First-principles data

Calculations on the (100) surface plane of β-ZrSi (5.6 Å thin film) with r2SCAN yield an electron work function of 3.91 eV.
Calculations on the (0001) surface plane of Cu3Zr (P6_3/mmc, no. 194) (6.3 Å thin film) with r2SCAN+SOC yield an electron work function of 4.21 eV.